Computed values

1. amorphous SiO2 with 4.1 OH per nm², C atom (in C4H11O3Si; bonded to 3 H and C; one of 2 alike) of the adsorbed product of the step O-Si(OEt)3* + H2O → O-Si(OH)(OEt)2* + EtOH (earlier: Si(OEt)4 binds at O-H and loses OEt as EtOH), coverage 0.69 per nm²: r²SCAN+rVV10 (remark: one small patch, and a learned potential made the glass; the surface is metastable, as it has a lower form; the product may have lower forms) bond length C-H 1.09 Å, bond length C-C 1.51 Å, height above the adsorbate-free surface's top heavy atom 2.8 Å